- Si(100)-2×1 with the dangling bond of every dimer atom saturated by one H, etch step (*Si)2SiBr2 → the surface without it + SiBr2(g) (SiBr2 leaving; once the site has reacted with 1 HBr), 1.18 nm² cell: RPBE//r²SCAN+rVV10 (remark: r2SCAN+rVV10 missed its lab check on desorption) rxn energy (to sep. products) 1.76 eV
- fluorinated rutile GeO2(110) slab with a terminal F density of 5.6 nm⁻² and a bridging F density of 5.6 nm⁻², etch step *GeF2 + *O + HF(g) + H2O(g) → *GeF2-F + *O-H + H2O(g) (HF splitting its H-F bond over GeF2 and O, with H2O as the proton's relay), at a site with one Ge that starts bonded to O at 1.84, O at 1.84, O at 1.86, O at 1.86, F at 1.92 and F at 1.92 Å, 1.07 nm² cell: HSE06-D3(BJ)//r²SCAN+rVV10 (remark: sensitive to the slab's thickness) calculated initial thin-slab band gap including surface states 4.05 eV, energy of the highest occupied state of the initial slab, referenced to vacuum -10.79 eV, E_LUMO (slab, before reaction, vs. vacuum) -6.74 eV
- hydroxyl-covered monoclinic HfO2(-111) with OH densities of 2.3 nm⁻² (terminal) and 2.3 nm⁻² (bridging), surface Hf atom (bonded to 6 O, and to O of the adsorbate; 1.6 Å below the adsorbate-free surface's top heavy atom) beside the adsorbed product of the step O-Zr(C5H5)(NMe2)2* + H2O → O-Zr(C5H5)(NMe2)(OH)* + HNMe2 (earlier: ZrCp(NMe2)3 binds at O-H and loses NMe2 as HNMe2), coverage 0.76 per nm²: PBEsol ΔSCF on r²SCAN+rVV10 geometries (remark: its lab check passed, but had no case like this; its calibration, in a metal, may not carry over; the product may have lower forms; less sure for a transition metal in a compound) binding energy E_b of the hafnium 4f7/2 level with respect to the vacuum level of the surface without adsorbates (calibrated to one measured line) 21.12 eV
- uncovered (0001) face of ruthenium, C atom (bonded to H, 2 C and Hf; C-C 1.40 to 1.43 Å, C-Hf 2.50 Å; one of 3 alike) of intact adsorbed Hf(MeCp)2Me(OMe), coverage 0.63 per nm²: r²SCAN ΔSCF on r²SCAN+rVV10 geometries (remark: its lab check passed, but had no case like this; partly dissociated, with a bond stretched by over 18%; at best metastable, as a reacted form is lower) C 1s core-level binding energy (CLBE, Fermi-level reference, aligned to one measured peak) 284.51 eV
- (110) NiF2 surface, top Ni atom (originally bonded to 5 F) carrying 2 H (the surface has 2 F fewer), 1.20 nm² cell: r²SCAN+rVV10 QTAIM charge of the Ni atom 1.19 e, total Bader charge on the ligands -0.85 e, outward displacement of the Ni atom -0.35 Å, shortest bond distance from the Ni atom to the surface 1.96 Å, residual coordination number of the Ni atom to the surface 3
- ordered Ga0.5Al0.5Sb (P-4m2), Bi atom occupying an Al lattice site, an ordered alloy: DD-RSH-CAM (remark: spin-orbit coupling matters here, and is left out; a charge may not be stable) transition level ε(2+/1+) measured from the VBM 0.19 eV, transition level ε(2+/1+) measured down from the CBM 0.97 eV
- a-InGaO (In:Ga = 1:5), Ga atom (bonded to 5 O; 2.49 Å from the defect) at an O vacancy with two H 4.2 and 7.2 Å away (charge +2; as one H on metal and a hydroxyl; the missing O was bonded to 3 Ga; the metals nearest to the vacant site are Ga at 1.9 Å, Ga at 2.2 Å, Ga at 2.3 Å, Ga at 3.0 Å and Ga at 3.0 Å): LAK on r²SCAN geometries (remark: such values missed their lab check; a learned potential made the glass) NQCC C_Q for Ga-71 -34.6 MHz
- hydroxyl-covered monoclinic ZrO2(-111) with a bridging OH density of 4.5 × 10¹⁴ cm⁻², O atom (in C4H13HfN2O; bonded to H and Hf, and to Zr of the surface) of the adsorbed product of the step O-Hf(NMe2)3* + H2O → O-Hf(NMe2)2(OH)* + HNMe2 (earlier: Hf(NMe2)4 binds at O-H and loses NMe2 as HNMe2), coverage 0.75 per nm²: r²SCAN on r²SCAN+rVV10 geometries (remark: the product may have lower forms) net Bader charge of the oxygen atom in the ground state -1.35 e, final-state Bader charge of O, including the core-hole charge -0.83 e, core-hole-induced increase in the adsorbate's Bader electron count (overestimates CT) 0.22
- amorphous mixed oxide of indium, gallium and zinc in the atomic proportions 10:1:1, O atom (bonded to 4 In at 2.09 to 2.25 Å), defect-free, quenched sample 5: LAK on r²SCAN geometries (remark: such values missed their lab check; a learned potential made the glass) ¹⁷O quadrupolar coupling constant C_Q -2.03 MHz
- α-Al2O3 (R-3c), La on Al's site next to Zr on Al's site, charge +1, atom: O with 3 Al at 1.85 to 2.02 Å and 1 Zr at 2.01 Å, 2.0 Å from the defect: r²SCAN ΔSCF (remark: such values missed their lab check) O 1s core-electron binding energy shift (ΔCEBE) relative to the pristine lattice 0.40 eV, initial-state O 1s binding-energy shift with respect to the pristine crystal 0.67 eV, ΔE_B(O 1s) due to final-state effects (vs. the pristine host) -0.27 eV
- wurtzite AlN (P63mc), Zr on Al's site, charge -1, 2 unpaired electrons: r²SCAN Zr–N interatomic distance (3 closest N neighbours) 2.13 Å, Zr–N bond-stretching force constant (3 nearest N neighbours) 11.5 eV/Å², d(Zr–N) for the 4th nearest N atom 2.34 Å, bond-stretching force constant k between Zr and its 4th closest N atom 5.3 eV/Å²
- Nb1 P1 (I41md), NbAs-type structure, in shear on (001) along [110], other stresses relaxed: r²SCAN modulus of rigidity at low strain 111 GPa
- reaction HCl + Al(NH2)2(NH3)(NHAl(NH2)2(NH3)) → AlCl(NH2)2(NH3) + Al(NH2)3(NH3) in aqueous solution, undissociated molecules at 1 mol/L in pure water, no explicit solvent: LC-ωPBE-D3(BJ)/SMD//B3LYP-D4 (remark: checked against only a few measurements) reaction free energy at 25 °C -96.6 kJ mol⁻¹
- N1 Ta1 (P-6m2), Cd atom occupying a Ta lattice site, rich limits set by the pure elements or spontaneous vacancies, ignoring other compounds: optB86b-vdW on r²SCAN geometries (remark: not checked against measurements; a structure wasn't relaxed in its final electronic state) heat of solution of bulk cadmium at the Ta-rich limit 5.36 eV, heat of solution of bulk cadmium at the N-rich limit 2.69 eV
- substitutional Sb at the Al site 2.1 Å below the Al/Ru-terminated RuAl(110) surface: rev-vdW-DF2 height h of Sb above the top atoms of the bare surface -2.07 Å, Sb off-centering distance 0.05 Å, shortest Sb–Ru distance 2.61 Å, shortest Sb–Al distance 3.05 Å, Sb Bader charge 0.51 e, max. host atom displacement 0.11 Å
- N vacancy near the interface of SiO2 on Si3N4 (model 2), 4.9 Å into the amorphous Si3N4 from interface 2, at a site bonded to 3 Si: TASK (remark: one site in one model; a metastable level in HSE06; the carrier is trapped on other atoms nearby; its rebonding leaves an atom further out short of a bond; the same calculation in HSE06 missed its lab check) thermodynamic charge-state transition energy (+3/+2) measured from the valence band top of amorphous Si3N4 1.24 eV